Task: estimate the HSE06 on r2SCAN geometries result for an O atom (bonded to 3 Ga at 1.86 to 1.90 Å) (the lower in coupling of 2 such) in amorphous Ga₂O₃ (non-defective cell, melt-quench realization 8) (remark: such values missed their lab check; a learned potential made the glass).
Answer: C_Q (e²qQ/h) of ¹⁷O 5.54 MHz

Task: estimate the LAK on r2SCAN geometries result for an O atom (bonded to 2 In and 2 Zn; 3.70 Å from the defect) at an O vacancy with one H 4.2 Å away (charge -1; as H on metal; the missing O was bonded to 2 In and 2 Zn; the metals nearest to the vacant site are In at 1.6 Å, Zn at 2.0 Å, Zn at 2.5 Å, In at 3.1 Å and Zn at 3.3 Å) in In-Zn-O in the amorphous phase (In:Zn at. ratio 1:2) (remark: such values missed their lab check; a learned potential made the glass; it may ionize in a larger cell; metals trap two of the electrons, and in HSE06 such forms are almost never as stable as charge +1).
Answer: C_Q (e²qQ/h) of ¹⁷O 2.14 MHz